According to PBE0-D3(BJ), the gas-phase reaction Sb(OEt)3 → Sb(OEt)2 + OEt has a Sb-O internuclear distance to the outgoing ligand in the undissociated reactant of 1.960 angstrom, a total WMBO to the leaving ligand of 0.72, a relaxed force constant (1/compliance constant) of the scissile bond of 300 N/m, a q_Bader(LG), reactant (LG = leaving group) of -0.64 e and an unrelaxed electronic dissociation energy of 332 kJ/mol.
According to PBE0-D3(BJ), the gas-phase reaction SbMe2(OH) → SbMe2 + OH has a Sb-O internuclear distance to the outgoing ligand in the undissociated reactant of 1.982 angstrom, a total WMBO to the leaving ligand of 0.76, a relaxed force constant (1/compliance constant) of the scissile bond of 301 N/m, a q_Bader(LG), reactant (LG = leaving group) of -0.64 e and an unrelaxed electronic dissociation energy of 348 kJ/mol.
According to PBE0-D3(BJ), the gas-phase reaction SbH2(OMe) → SbH2 + OMe has a Sb-O internuclear distance to the outgoing ligand in the undissociated reactant of 1.961 angstrom, a total WMBO to the leaving ligand of 0.77, a relaxed force constant (1/compliance constant) of the scissile bond of 315 N/m, a q_Bader(LG), reactant (LG = leaving group) of -0.62 e and an unrelaxed electronic dissociation energy of 274 kJ/mol.